Calculations on Zr4FeAg (space group P4/mcc) with PET-OMat-S (machine-learned potential) yield a lowest optical phonon at the zone centre (negative if imaginary) of 77.84 cm⁻¹.

With PBEsol, we obtain for a ReB2-type RuB2(11-20) slab (8.7 Å film) a surface energy of 2.94 J/m².

With PBEsol, we obtain for the (010) surface of Zr2S3 (space group C2/m) (5.4 Å film) a density of states within about 0.2 eV of the Fermi level of 0.584 states/eV per atom.

Calculations on a Nb(V) center in Ti3VC2N2 (space group No. 123) (1 in 4) with optB88-vdW (remark: doubtful: it includes the strain energy of another functional's geometry) yield a substitution energy of -0.24 eV.

Calculations on a TiPtAu(100) slab (space group No. 129) (10.1 Å film) with HSE06 (remark: doubtful: it includes the strain energy of another functional's geometry) yield a surface energy of 2.26 J/m².

Calculations on MgHN (space group No. 40) with evGW0@r2SCAN yield a computed widest gap near the Fermi level of 4.722 eV and a computed gap between filled and empty levels of 4.722 eV.

Calculations on a sheet of IrSnS4 (space group P2/m) (2 layers) with r2SCAN+rVV10 yield an ionization potential of 5.93 eV.

With HISS, we obtain for the (311) surface of diamond cubic Si (space group Fd-3m) (13.1 Å film, hydrogen-capped) an ionization potential of 5.45 eV.